Calculated properties

Compound; Space group; Method; Result
Fe4Al2C; I4_1/amd; r2SCAN; "bulk resistivity times mean free path along the axis where the product is largest 113 ×10⁻¹⁶ Ω m²; current spin polarization 66 %"
Mg8RuZn2; C2/m; r2SCAN; "reflectivity (450 nm) 71 %; reflectivity (550 nm) 67 %; reflectivity (633 nm) 70 %; reflectivity (650 nm) 69 %"
vanadium (V); Fddd; r2SCAN; orbital-resolved DOS at EF for V 3d (eV⁻¹ per V atom) 1.07
Ti4AuC2Sb; P-6m2; r2SCAN; Fermi-level density of states g(EF) in the presence of SOC 0.49 per eV per atom
Y2SnTe4; C2/m; r2SCAN+rVV10; "m*_DOS (electrons) 0.77 mₑ; conduction band effective density of states Nc at 300 K 1.7e+19 cm⁻³; energy of the next conduction band above the lowest one 0.51 eV; hole eff. mass 0.63 mₑ; DOS effective mass m*_DOS (holes) 0.83 mₑ; valence-band effective DOS at 300 K 1.9e+19 cm⁻³"
Na3TlAt4; Cmmm; r2SCAN+rVV10 shifted to the HSE06 gap; "lowest photon energy with direct absorption coefficient α_dir ≥ 1 μm⁻¹ 3.35 eV; calculated E_onset − Eg 0.20 eV; lowest photon energy with direct absorption coefficient α_dir ≥ 10 μm⁻¹ 3.91 eV; direct absorption coefficient at 589 nm 0.00 per μm; ideal solar cell efficiency η (thickness L = 0.5 μm, direct absorption) 1.8 %"
HfTa4W; C2/m; r2SCAN; "average Bader charge of Hf 0.88 e; average Bader charge of Ta 0.01 e; average Bader charge of W -0.92 e"
LaPtBi2; P4/nmm; r2SCAN+rVV10; "L* (CIELAB colour) 77; a* value 4; b* (CIELAB color) 8; chroma in the CIE L*a*b* colour space 9"